Computed values

With r2SCAN on r2SCAN+rVV10 geometries, we obtain for an Gd_Hf + V_O complex at the (010)-plane 180° domain wall in Pca2₁ orthorhombic HfO2 (sign change of the tetragonal order parameter at a locally Pbca wall, polar sheets in register, charge +1 defect at (x, y, z) = (0, 0, 0) and (0.25, -0.25, -0.25) of the nonpolar parent cell, 3-fold O site, one such defect every 53 Å² of wall) (remark: not checked against measurements; the defect partly reverses its neighbours; the defect changes its form as the wall passes; the defect's form is only metastable; uncorrected for its images' field, which can attract the wall) a size of its energy difference between the two domains of 0.219 eV.
With r2SCAN+rVV10, we obtain for tantalum substituted for lithium at the 180° domain wall on the (11-20) plane of LiNbO3 (space group R3c) (Y-type wall, q = +4, defect at (0.25, 0.25, 0.25) in the rhombohedral cell of the paraelectric parent, 82 Å² of wall per defect) (remark: not checked against measurements; uncorrected for its images' field, which can attract the wall) a size of its energy difference between the two domains of 0.001 eV.
With LDA on r2SCAN+rVV10 geometries, we obtain for an Al_Hf + V_O complex at the (100)-plane 180° domain wall in Pca2₁ orthorhombic HfO2 (with the tetragonal pattern reversed and the polar layers in register, charge +1, defect at (0, 0, 0) and (0.25, -0.25, -0.25) of the non-polar parent's cell, 3-fold O site, one defect per 51 Å² of wall) (remark: not checked against measurements; the defect partly reverses its neighbours; the defect changes its form as the wall passes; uncorrected for its images' field, which can attract the wall) a size of its energy difference between the two domains of 0.581 eV.
With r2SCAN on r2SCAN+rVV10 geometries, we obtain for an La_Hf + V_O complex at the (100)-plane 180° domain wall in Pca2₁ orthorhombic Hf0.5Zr0.5O2 (charge state +1, 3-fold O site, defect positions (0, 0, 0) and (0.25, -0.25, 0.25) in the cell of the nonpolar parent phase, alternating cation layers along c, tetragonal pattern and polar-layer registry preserved, 1 defect/51 Å² of wall) (remark: not checked against measurements; the defect changes its form as the wall passes; the defect's form is only metastable; uncorrected for its images' field, which can attract the wall) a size of its energy difference between the two domains of 0.453 eV.